Simulation summary

A Zn atom (bonded to 5 O at 1.87 to 2.40 Å) in a-GaZnO (Ga:Zn = 2:1) (defect-free, quenched sample 3) was studied in r²SCAN with semicore states (remark: such values missed their lab check; a learned potential made the glass), where its electric quadrupole interaction constant C_Q(⁶⁷Zn) equals -28.4 MHz.

Within rev-vdW-DF2, the SiH3Cl adsorbate on the Si termination of Mo3Si(110) with an existing PF3 adlayer (3.7 PF3 nm⁻²) (1.35 nm² cell) (remark: this method missed its lab check on clean surfaces; the layer rearranges into a higher form than its reference, and a lower one may exist) is found to have a ΔE_ads (negative for stable adsorption) of -0.90 eV and an adsorption energy relative to that on the clean surface (positive = destabilized) of 0.68 eV.

Within DFT (PBEsol), ZrO2 (polar orthorhombic Pca2₁) doped with Er on 6.25% of the cation sublattice and charge-balanced by vacancies on 1.56% of O sites ((001) film at 0% biaxial strain, one quasi-random Zr30Er2O63 cell, uniform polarization reversal through the tetragonal structure) (remark: the same calculation in r2SCAN+rVV10 missed its lab check; real films switch at far lower fields) is found to have an intrinsic coercive field from the maximum slope of the switching path, forward of 7.7 MV/cm and an ideal coercive field from the steepest point of the switching energy profile, backward of 6.0 MV/cm.

Within PBEsol on HSE06 geometries, Mg on Hf's site next to N on O's site in HfO2 (Pca21) (charge +2, spin 1/2, on the O site with 3 Hf at a mean 2.10 Å, about C1 symmetry, nucleus: O with 1 N at 1.36 Å, 2 Hf at 2.24 to 2.39 Å and 1 Mg at 2.36 Å, 1.36 Å from the atom with the most spin) (remark: the electron may be partly the host's own) is found to have an isotropic ¹⁷O HFCC of -10.7 MHz, a ¹⁷O anisotropic hfi parameter (A∥ − a)/2 of -24.4 MHz, a ¹⁷O quadrupole coupling constant of -11.8 MHz and a net unpaired spin inside the atomic Voronoi polyhedron of 0.141 electrons.

Within rev-vdW-DF2, the dissociation step *Ir(CH2CHCH2)2(CH2CHCH) → *Ir(CH2CHCH2)2 + *CH2CHCH on the (100) facet of Ir (remark: this method puts whole depositions too far uphill) is found to have a ΔE_rxn (species adsorbed separately) of -0.70 eV.

Within r2SCAN meta-GGA, a Pd_Al center in AlN (net spin 1 μB at charge -2 and 0 μB at charge -3) (remark: such energies were too low in their lab check) is found to have an Eem^vert (e⁻ capture, initial q = -2) of 0.24 eV, a vertical defect-to-conduction-band transition energy, initial charge -3 of 1.86 eV, a vertical emission energy for radiative hole capture at charge state -3 of 3.05 eV and a Franck-Condon photoionization energy for hole release from charge -2 of 4.67 eV.

Within PBEsol on HSE06 geometries, As on Si's site next to Ga on Si's site in α-quartz SiO2 (P3221) (charge -1, spin 1/2, about C1 symmetry, nucleus: O with 1 Si at 1.62 Å and 1 As at 1.75 Å, 1.75 Å from the atom with the most spin) (remark: this charge is never the stable one) is found to have an isotropic ¹⁷O HFCC of -43.3 MHz, a ¹⁷O anisotropic hfi parameter (A∥ − a)/2 of -7.38 MHz, a ¹⁷O quadrupole coupling constant of -7.27 MHz and a net unpaired spin inside the atomic Voronoi polyhedron of 0.044 electrons.

An O atom (of a hydroxyl; neighbours In at 2.12 Å (which has 5 O), Zn at 2.24 Å (5 O), In at 2.28 Å (6 O); H at 1.009 Å; 1.01 Å from the defect) at interstitial H (charge +1; as a hydroxyl; nearest metals Zn at 2.5 Å, In at 2.7 Å, In at 2.7 Å, In at 2.7 Å and Zn at 2.9 Å) in amorphous indium gallium zinc oxide with an atomic ratio of In:Ga:Zn = 2:1:3 (1 eV broadening, energy scale calibrated to ZnO's measured peak) was studied in LAK with a full core hole on r²SCAN geometries (remark: not checked against measurements; a learned potential made the glass; includes a lasting rearrangement of the glass), where its O K-edge XANES peak height (absolute cross section, peak 1 of 2) equals 0.84 Mb and its O K-edge absorption cross section at the 2nd of 2 peaks equals 1.47 Mb.